ScHfSb in P4/nmm by isotropic Eliashberg theory in PBEsol => isotropic Eliashberg T_c 0.2 K
B19 MoRh by isotropic Eliashberg theory in PBEsol => isotropic Eliashberg T_c 1.6 K; vs experiment: MoRh (A3, P63/mmc): superconducting temperature = 1.97 K
TaAu₂ in Immm, orthorhombic by isotropic Eliashberg theory in PBEsol => isotropic Eliashberg T_c 0.0 K
Li₂PdH₂ in I4/mmm, tetragonal by isotropic Eliashberg theory in r²SCAN => isotropic Eliashberg T_c 0.0 K
RhTe₂ in Pnnm, orthorhombic by isotropic Eliashberg theory in PBEsol => isotropic Eliashberg T_c 3.1 K; vs experiment: RhTe2 (pyrite type, Pa-3): superconducting temperature = 1.51 K (low-temperature modification)
YbCu4Cd in F-43m by isotropic Eliashberg theory in PBEsol => isotropic Eliashberg T_c 0.0 K
BaPb in Cmcm, orthorhombic by isotropic Eliashberg theory in PBEsol => isotropic Eliashberg T_c 0.0 K
La₂Cu in C2/m, monoclinic by isotropic Eliashberg theory in PBEsol => isotropic Eliashberg T_c 4.9 K
CaTi₄N₅ in R3̄m, rhombohedral by isotropic Eliashberg theory in r²SCAN => isotropic Eliashberg T_c 11.1 K
ThRu₂P₂ in I4/mmm, tetragonal by isotropic Eliashberg theory in PBEsol => isotropic Eliashberg T_c 0.3 K
TiP-type HfAs by isotropic Eliashberg theory in PBEsol => isotropic Eliashberg T_c 0.0 K
V4AlGeC2 in P-6m2 by isotropic Eliashberg theory in PBEsol => isotropic Eliashberg T_c 0.0 K
ReBe2 in P63/mmc by isotropic Eliashberg theory in PBEsol => isotropic Eliashberg T_c 0.9 K
PdH in R3m, rhombohedral by isotropic Eliashberg theory in PBEsol => isotropic Eliashberg T_c 36.7 K; vs experiment: PdH (NaCl type, Fm-3m): superconducting temperature = 9 K (approximate value)
NaBe2As2 in P-3m1 by isotropic Eliashberg theory in PBEsol => isotropic Eliashberg T_c 1.4 K
KHg2In2 in I4/mmm by isotropic Eliashberg theory in PBEsol => isotropic Eliashberg T_c 1.8 K